Compound  Symmetry  Theory  Result
Sr2Cu3O4Br2  I4/mmm  DFT-r2SCAN  electron DOS mass m_de 1.8 m₀; conduction band effective density of states N_c at 300 K 6.1e+19 cm⁻³; ΔE to next CB (same spin) 0.81 eV; separation between the spin-up and spin-down conduction band minima 0.03 eV; effective mass of a hole (m*_h) 1.4 m₀; valence-band density-of-states effective mass 2.0 m₀
Tl3Tb2BiSe6 (thallium terbium bismuth selenide)  C2/m  r2SCAN+rVV10  electron DOS mass m_de 0.33 m₀; conduction band effective density of states N_c at 300 K 4.7e+18 cm⁻³; energy difference between the first and second conduction bands 0.73 eV; effective mass of a hole (m*_h) 0.36 m₀; valence-band density-of-states effective mass 0.38 m₀; hole effective density of states (Nv) at 300 K 5.8e+18 cm⁻³
BiGaRh2S6 (bismuth gallium rhodium sulfide)  P2_1/m  DFT-r2SCAN  electron DOS mass m_de 2.5 m₀; conduction band effective density of states N_c at 300 K 1e+20 cm⁻³; energy difference between the first and second conduction bands 0.06 eV; effective mass of a hole (m*_h) 1.3 m₀; valence-band density-of-states effective mass 1.5 m₀; hole effective density of states (Nv) at 300 K 4.7e+19 cm⁻³
MgNb4VO12 (magnesium niobium vanadium oxide)  P1  r2SCAN+U  electron DOS mass m_de 3.7 m₀; conduction band effective density of states N_c at 300 K 1.8e+20 cm⁻³; ΔE to next CB (same spin) 0.04 eV; effective mass of a hole (m*_h) 35 m₀; valence-band density-of-states effective mass 18 m₀; hole effective density of states (Nv) at 300 K 1.9e+21 cm⁻³